First-principles data

formula & method & result \\
\hline
sample 4 of the junction between amorphous Ti0.50Si0.50 and the underlying Si with one In atom in an interstice of the film (site 2, coordination shell of 1 Ti and 6 Si) & r²SCAN (VASP, relaxed, spin orbit: False) & segregation energy E_seg from the bulk -0.794 eV; electron barrier height shift 0.155 eV; dopant-induced volume change 26.7 Å^3 \\
B-on-Si substitution with 4 Ti and 3 Si neighbours in the film of the a-Ti0.33Si0.67-on-Si contact (site 12, sample 3) & PET-MAD (a learned potential, unrelaxed) & segregation energy E_seg from the bulk -0.863 eV \\
Ga substituting for Ge in an amorphous Ti0.33(Si,Ge)0.67 contact film on Si0.5Ge0.5 (sample 3, site 5, 3 Ti and 2 Si neighbors) & PET-MAD (a learned potential, unrelaxed) & segregation energy E_seg from the bulk -0.0428 eV \\
Al for Si in the film (site 6, with 9 Ti as neighbours) at a contact of amorphous Ti0.62Si0.38 on Si, sample 2 & HSE06 + spin-orbit coupling & segregation energy E_seg from the bulk -0.399 eV; electron barrier height shift 0.027 eV \\
Sb for Si in the film (site 4, with 2 Ti and 3 Si as neighbours) at a contact of amorphous Ti0.33Si0.67 on Si, sample 4 & PET-MAD (a learned potential, unrelaxed) & segregation energy E_seg from the bulk -0.635 eV \\
Se in a void of the film (site 1, with 1 Ti and 7 Si as neighbours) at a contact of amorphous Ti0.50Si0.50 on Si, wide sample 10 & PET-MAD (a learned potential, unrelaxed) & segregation energy E_seg from the bulk 0.946 eV \\
substitutional Sb on Si site 1 (3 Ge and 1 Si neighbors) in layer 2 of the a-Ti0.50(Si,Ge)0.50/Si0.5Ge0.5 interface (sample 11) & r²SCAN (VASP, relaxed, k points: 4, spin orbit: False) & segregation energy E_seg from the bulk -0.772 eV; electron barrier height shift -0.750 eV; dopant-induced volume change 7.25 Å^3 \\
P-on-Ge defect in atomic layer 3 (site 4, next to 2 Ge and 2 Si atoms) of the Si0.5Ge0.5/amorphous Ti0.50(Si,Ge)0.50 junction, sample 1 & r²SCAN (VASP, relaxed) & segregation energy E_seg from the bulk -0.18 eV; electron barrier height shift -0.487 eV; dopant-induced volume change -0.981 Å^3 \\
Se for Ge in the film (site 19, with 7 Ti and 1 Si as neighbours) at a contact of amorphous Ti0.50(Si,Ge)0.50 on Si0.5Ge0.5, wide sample 4 & r²SCAN (VASP, relaxed) & segregation energy E_seg from the bulk -2.48 eV; electron barrier height shift -0.00984 eV; dopant-induced volume change -3.07 Å^3 \\
substitutional As on Ge site 5 (5 Ti, 1 Ge and 1 Si neighbors) in the amorphous Ti0.33(Si,Ge)0.67 contact film on Si0.5Ge0.5 (sample 2) & PET-MAD (a learned potential, unrelaxed) & segregation energy E_seg from the bulk -0.584 eV \\